First-principles data

amorphous Hf38Zr36Ta26 oxide was studied in r²SCAN+rVV10 (remark: a learned potential made the glass), where its volumetric mass density equals 7.752 g/cm³, its E equals 127.391 GPa, its mean cation coordination number equals 6.335, its mean bond length equals 2.086 Å and its energy of formation equals -3.505 eV/atom. Within r²SCAN+rVV10, glassy (Ta$_{2}$O$_{5}$)$_{0.379}$(HfO$_{2}$)$_{0.621}$ (remark: a learned potential made the glass) is found to have a volumetric mass density of 8.317 g/cm³, an E of 112.624 GPa, a mean cation coordination number of 5.956, a mean bond length of 2.026 Å and an energy of formation of -3.315 eV/atom. Within r²SCAN+rVV10, glassy Sb$_{18}$Te$_{40}$Se$_{42}$ (remark: a learned potential made the glass) is found to have a volumetric mass density of 5.384 g/cm³, an E of 19.003 GPa, a mean bond length of 2.698 Å and an energy of formation of -0.016 eV/atom. Within r2SCAN, a-Fe$_{86}$B$_{14}$ (remark: a learned potential made the glass) is found to have a volumetric mass density of 7.448 g/cm³, an average CN of 12.385, a mean bond length of 2.507 Å and an energy of formation of 0.069 eV/atom. Within a learned potential, amorphous Al73Si20Ti7 oxide is found to have a volumetric mass density of 2.845 g/cm³, a number density of 82.345 atoms/nm³ and a mean cation coordination number of 4.441. Within a learned potential, glassy Si$_{0.69}$Sr$_{0.31}$O$_{1.067}$N$_{0.415}$ is found to have a volumetric mass density of 3.258 g/cm³, a number density of 70.150 atoms/nm³ and a mean cation coordination number of 4.898. amorphous Si55La35Al10 oxynitride with 34% N was studied in r²SCAN+rVV10 (remark: a learned potential made the glass), where its volumetric mass density equals 4.263 g/cm³, its E equals 99.973 GPa, its mean cation coordination number equals 5.008, its mean bond length equals 2.108 Å and its energy of formation equals -2.615 eV/atom. Within r²SCAN+rVV10, glassy Si$_{0.49}$Y$_{0.3}$Al$_{0.21}$O$_{1.313}$N$_{0.288}$ (remark: a learned potential made the glass) is found to have a density d of 3.57 g/cm³.